Calculated properties

compound, symmetry, system, method, theoretical smallest direct gap [eV]
ordered Al₀.₅In₁.₅O₃, R3, "biaxial ε∥ = -2%, (101̄0) plane", HSE06@PBE, 3.266